formula	symmetry	system	method	remark	result
baddeleyite (ZrO2)	-	zirconium–oxygen divacancy (Vac_Zr–Vac_O), charge -1, spin 1/2, on the O site with 3 Zr at a mean 2.09 Å, about C1 symmetry, nucleus: Zr with 7 O at 2.05 to 2.27 Å, 4.63 Å from the atom with the most spin	r²SCAN on HSE06 geometries	this charge is never the stable one	e²qQ/h (⁹¹Zr) -24.0 MHz; ∫(ρ↑ − ρ↓) dV over the atom's Voronoi cell 0.002 electrons
ordered Hf0.5Zr0.5O2	Pc, #7	Hf-site Cu (Cu_Hf), polar orthorhombic phase, Hf and Zr in alternate (001) planes, charge +2, spin 3/2, about C1 symmetry, nucleus: Zr with 7 O at 2.02 to 2.27 Å, 4.8 Å from the atom with the most spin	HSE06	not checked against measurements; a lower, rearranged state exists	e²qQ/h (⁹¹Zr) -36.6 MHz; η 0.79